Computed values

At the GGA-PBEsol level, a random distribution of Cu on the Ni sublattice of nickel monosilicide (space group Pnma) (12.0 defects per 100 lattice sites, i.e. 24% of the Ni sublattice) (remark: a cell changed shape, which a film might not allow) shows a minimum Cu–Cu nearest-neighbor distance of 2.59 angstrom, a shortest Cu–Ni distance of 2.59 angstrom, a shortest Cu–Si distance of 2.29 angstrom, a minimum Ni–Ni nearest-neighbor distance of 2.60 angstrom, a shortest Ni–Si distance of 2.22 angstrom and a minimum Si–Si nearest-neighbor distance of 2.57 angstrom. At the r²SCAN+rVV10 level, the band of the bend of OH bonded to Si (mixed with the Si-O stretch of OH bonded to Si; motion of the slab's own bonds; the lower in wavenumber of 2 such; one mode per cell) at the reacting site before the step O-SiMe3* + ZrCl4 → O-ZrCl3* + SiMe3Cl (earlier: SiMe3(NMe2) binds at O-H and loses NMe2 as HNMe2) on α-cristobalite SiO<sub>2</sub>(101) with a single-silanol density of 4.9 nm⁻² (cell area 1.6 nm²) (remark: such values missed their lab check in r2SCAN+rVV10) shows a harmonic normal-mode frequency of 885 cm-1. According to RPBE on r²SCAN geometries, the recoil ejection of HfBr from the surface of hydroxylated monoclinic HfO2(001), with 7.6 bridging OH per nm², then modified (OH replaced by Br: 3.8 per nm²) (HfBr incl. shared ligands, outward surface-normal kick, 5 Hf-O, 1 Br-Hf surface bonds, Hf 2.60 Å below the top atom, 1.06 nm² cell, 0 K) (remark: not checked against measurements) has a frozen-geometry removal energy E<sub>rem</sub> of neutral HfBr of 18.53 eV. According to r²SCAN+rVV10, MgO(111) (hydroxylated, initial bridging OH: 13.1 nm⁻², HCl adsorbed: 8.7 nm⁻²) (0.92 nm² surface cell) (remark: a rebuilt layer, which a real surface needn't reach; from a provisional projection) has an average Cl–Mg ICOHP of added Cl bonded to 1 Mg of -1.59 eV and an ICOBI_avg (Cl–Mg) for added Cl with 1 Cl–Mg bonds of 0.22. According to r²SCAN, polar o-HfO<sub>2</sub> co-doped on the cation sublattice with La (6.25%) and Ta (6.25%) (in-plane lattice fixed to the polar phase's (001) plane at -2% biaxial strain, most stable orientation of this phase, one Hf<sub>28</sub>La<sub>2</sub>Ta<sub>2</sub>O<sub>64</sub> special quasirandom structure) (remark: not checked against measurements) has a calculated bandgap (counting any defect levels) of 4.16 eV. According to r²SCAN+rVV10, the band of the umbrella of CH3 bonded to N (mixed with the antisymmetric deformation of CH3 bonded to N; 7 modes per cell) at the reacting site after the step Hf(NMe2)4 → Hf(NMe2)3* + NMe2* on Ru(0001) with 0.25 ML of O in hcp hollows, (2×2) (cell area 1.0 nm²) (remark: such values missed their lab check in r2SCAN+rVV10; the product may have lower forms) has a harmonic vibrational frequency (intensity-weighted average) of 1432 cm-1 and a harmonic freq. (deuterated, H → D) of 1080 cm-1. At the GGA-PBEsol level, the band of the bend of OH bonded to Ga and In (the higher in wavenumber of 2 such; one mode per cell) at the reacting site before the step O-H* + Si(OEt)4 → O-Si(OEt)3* + EtOH on a-InGaZnO<sub>4</sub> terminated by OH at an areal density of 6.9 nm⁻² (cell area 1.2 nm²) (remark: such values missed their lab check in r2SCAN+rVV10; one small patch, and a learned potential made the glass) shows a harmonic normal-mode frequency of 922 cm-1. At the r²SCAN+rVV10 level, the band of the Ge-H stretch of GeH2 bonded to C and Si (the lower in wavenumber of 2 such; one mode per cell) at the reacting site after the step GeH3CH3(g) → GeH2CH3* + H* (at the two atoms of one dimer (bare Si and bare Si)) on clean, 2×1-reconstructed (001) face of silicon (cell area 2.4 nm²) (remark: the product may have lower forms) shows an average length of the stretching bonds of 1.537 angstrom and a Cartesian spring constant between the bonded atoms along the internuclear axis of 14.9 eV/Å². According to r²SCAN+rVV10, Ru(EtCp)2 adsorbed on hydroxylated β-Ga2O3(010), with 5.8 terminal OH and 5.8 bridging OH per nm² (coverage 0.73 per nm², intact) has a net charge of the adsorbed species by Bader partitioning of 0.03 e and an adsorbate-induced shift of the vacuum level of -0.32 eV. According to DD-r²SCAN, a bismuth-on-boron substitution in cubic boron arsenide (space group F-43m) (net magnetization 0 μB (q = +2), 1 μB (q = +1)) has a (+1/+2) double donor level above the valence band of 0.58 eV and a (+1/+2) double donor level below the conduction band of 1.30 eV. At the r²SCAN+rVV10 level, a surface Si atom (bonded to 4 N, and to O of the adsorbate; 1.6 Å below the adsorbate-free surface's top heavy atom) beside intact adsorbed MeOH on non-crystalline Si<sub>3</sub>N<sub>4</sub> with 4.3 F and 4.3 NH terminations per nm² (adsorbate coverage of 0.86 per nm²) (remark: one small patch, and a learned potential made the glass; the surface is metastable, as it has a lower form) shows a d<sub>min</sub>(Si–N) of 1.73 angstrom, a maximum Si–N bond length of 1.84 angstrom and a d(Si–O_ads) of 2.01 angstrom. According to HSE06 ΔSCF, an O atom (bonded to 3 Hf at 2.04 to 2.26 Å; 4.1 Å from the defect's centre; 4.2 Å into the amorphous HfO2 from the interface) at an O vacancy (charge +2; 0.5 Å into the amorphous HfO2 from the interface) in a stack of amorphous HfO2 on amorphous Al2O3 (remark: atoms' shifts narrowly missed their lab check; one small model of the interface; includes a wider rearrangement of the stack; atoms move off their sites) has a change in the same atom's O 1s binding energy on introducing the defect of 1.19 eV. According to r²SCAN+rVV10, Mn/Al(100), single adatom at a close-packed step (remark: the adatom is metastable, as it's lower once it enters or rearranges the surface) has a ΔE(terrace → step foot) of -0.366 eV. According to PBE0-D3(BJ)/SMD//B3LYP-D4, the reaction of Si(OH)<sub>3</sub>-F with aqueous H<sub>3</sub>O⁺ that breaks the Si-F bond by acid hydrolysis (1 explicit waters beyond the reactants, c(etchant) = 1 mol/L, associative) (remark: this method missed its lab check; with so few waters the separated reactants lie too high, so the etchant seems too reactive) has a reactant-complex free energy at 25 °C, referenced to the free reactants of 23.5 kJ/mol, a Gibbs free energy change at 25 °C from the separated reactants to transition state 1 (Si-O bond-forming step) of 65.7 kJ/mol, a free energy of the adduct intermediate relative to the isolated reactants at 25 °C of 61.0 kJ/mol, a G<sub>rel</sub> of transition state 2 (H transfer and Si–F bond rupture, 25 °C, zero at the isolated reactants) of 115.3 kJ/mol and a ΔG of the product complex vs. separated reactants (25 °C) of 68.3 kJ/mol. According to ωB97M-V//ωB97X-D3(BJ), the gas-phase reaction of Ir(cod)Cp with N<sub>2</sub>H<sub>4</sub> giving Ir(NH<sub>2</sub>NH)(cod) and cyclopentadiene (cod: 1,5-cyclooctadiene) (remark: this method missed its lab check on activation energies; the saddle lies below the separated products) has a Δ‡H at 298 K (singlet PES, referenced to separated reactants) of 136.5 kJ/mol. According to DD-r²SCAN, Au on In's site in bixbyite In2O3 (space group Ia-3) (on the In site with 6 O neighbours at a mean 2.19 Å, net spin 1 μB at charge +1 and 0 μB at charge 0, in a metastable form at charge +1) (remark: one charge is never the lowest (negative U); such values missed their lab check) has a vertical photoluminescence energy for electron capture at charge +1 of 0.92 eV and an E<sub>opt</sub> (vertical), electron photoionization to the conduction band from charge 0 of 2.93 eV.